The (110) surface of cubic Cs2GeBr6 [Fm-3m, #225] (thickness t = 7.5 Å) was studied in r2SCAN+SOC (remark: doubtful: it includes the strain energy of another functional's geometry), where its surface formation energy equals 0.1 J/m². The (11-20) surface of trigonal Al2YbSi2 [P-3m1, #164] (thickness t = 12.4 Å) was studied in MS-PBEl, where its vacuum work function equals 3.8 eV. cubic Os4YLa [F-43m, #216] was studied in r2SCAN, where its a equals 7.643 angstrom. A Sr atom occupying a Ba lattice site in rhombohedral IrCa3Ba [R-3m, #166] (1 out of 7) was studied in HSE06, where its density of electronic states g(E) within roughly 0.4 eV on either side of the Fermi level equals 0.614 states/eV per atom. Within HISS, the (001) surface of monoclinic Al4Cu2Co [C2/m, #12] (thickness t = 8.0 Å) (remark: doubtful: it includes the strain energy of another functional's geometry) is found to have a surface formation energy of 1.0 J/m². Within HSE06, a neutral Mo vacancy (site 2 of 2) in monoclinic Mo4Hf2CN5 [C2, #5] (36-atom host supercell, chemical potentials taken from the elemental phases) (remark: doubtful: it includes the strain energy of another functional's geometry) is found to have a formation enthalpy of 1.2 eV. Within r2SCAN, the (110) surface of orthorhombic AgY2Se [Cmcm, #63] (thickness t = 11.7 Å) is found to have a density of electronic states g(E) within roughly 0.2 eV on either side of the Fermi level of 0.671 states/eV per atom. Within LDA, trigonal BiRhBaO6 [P312, #149] is found to have a net magnetic moment μ of 0.2 μB per atom.